formula, symmetry, system, method, remark, surface formation energy [J/m²], experiment
(1 0 0)-oriented monoclinic NiCu₅ surface, C2/m, t_film = 18.4 Å, RPBE, doubtful: it includes the strain energy of another functional's geometry, 1.1, -
HfW, Pm-3m, "(110) surface, 7.0 Å film", GGA-PBE, doubtful: it includes the strain energy of another functional's geometry, 2.2, -
(1 1 0)-oriented chalcopyrite zinc tin phosphide surface, -, t_film = 7.9 Å, GGA-PBEsol, -, 0.8, -
(112̄0)-oriented rhombohedral Ge₃C surface, R3m, t_film = 3.7 Å, GGA-PBEsol, doubtful: it includes the strain energy of another functional's geometry, 0.6, -
(1 0 0)-oriented monoclinic NbW₂Mo₃ surface, C2/m, t_film = 9.5 Å, r2SCAN meta-GGA, -, 3.9, -
(1 0 0)-oriented rutile-type silica surface, -, t_film = 14.7 Å, AM05, doubtful: it includes the strain energy of another functional's geometry, 1.4, SiO2 (phase not stated): mean surface energy = 0.287 J/m²
Zr2Ga, I4/mcm, "(101) surface, 10.5 Å film", GGA-PBE, doubtful: it includes the strain energy of another functional's geometry, 1.7, -
(0 1 0)-oriented orthorhombic AuCuSn₂ surface, Pnnm, t_film = 3.6 Å, DFT-LDA, -, 0.7, -
In2NAs, P3m1, "(11-20) surface, 7.7 Å film", PET-OMat-S (machine-learned potential), -, 0.2, -
(112̄0)-oriented trigonal ordered CuGa₀.₅Al₀.₅O₂ surface, P3̄m1, t_film = 5.8 Å, GGA-PBE, doubtful: it includes the strain energy of another functional's geometry, 1.0, -
(0 0 1)-oriented rock-salt nickel oxide surface, -, t_film = 8.2 Å, rigid-ion Morse (force field), -, 1.1, -
(112̄0)-oriented rhombohedral dibarium nitride surface, R3̄m, t_film = 5.9 Å, r2SCAN meta-GGA, doubtful: it includes the strain energy of another functional's geometry, 0.4, -
(112̄0)-oriented hexagonal tantalum carbide surface, P6₃mc, t_film = 8.6 Å, DFT-LDA, doubtful: it includes the strain energy of another functional's geometry, 2.5, TaC (phase not stated): mean surface energy = 1.29 J/m² (1373 K)
(0 1 0)-oriented orthorhombic ordered WGe₀.₅Si₁.₅ surface, Amm2, t_film = 6.9 Å, GGA-PBE, -, 2.1, -
C54 TiSi2, Fddd, "(100) surface, 4.7 Å film", PET-MAD-S 1.6 (machine-learned potential), -, 2.1, -
NaYBi, I4/mmm, "(100) surface, 9.6 Å film", GGA-PBE, doubtful: it includes the strain energy of another functional's geometry, 0.6, -
(0 1 0)-oriented orthorhombic tungsten diphosphide surface, -, t_film = 5.6 Å, DFT-LDA, doubtful: it includes the strain energy of another functional's geometry, 1.8, -
(112̄0)-oriented trigonal CaZn₂Sb₂ surface, P3̄m1, t_film = 4.4 Å, DFT-LDA, -, 0.7, -
(1 1 0)-oriented cubic NbMo surface, Pm3̄m, t_film = 13.7 Å, GGA-PBEsol, doubtful: it includes the strain energy of another functional's geometry, 2.9, -
AuCuSb, Pmm2, "(010) surface, 6.3 Å film", DFT-LDA, doubtful: it includes the strain energy of another functional's geometry, 1.1, -
(112̄0)-oriented trigonal B₃As₂Sb surface, P3m1, t_film = 5.2 Å, GGA-PBEsol, -, 1.4, -
(1 1 0)-oriented tetragonal ordered Mg₀.₅Cd₀.₅Te surface, I4̄2d, t_film = 11.4 Å, DFT-LDA, doubtful: it includes the strain energy of another functional's geometry, 0.4, -
(0 0 1)-oriented anatase-type zirconia surface, -, t_film = 8.1 Å, GGA-PBEsol, doubtful: it includes the strain energy of another functional's geometry, 1.3, "ZrO2 (monoclinic, P21/c): mean surface energy = 2.9 J/m² (surface enthalpy, hydrated surface, averaged over facets, calorimetry on nanoparticles)"
(0001)-oriented hexagonal niobium disilicide surface, -, t_film = 8.8 Å, DFT-LDA, doubtful: it includes the strain energy of another functional's geometry, 2.6, -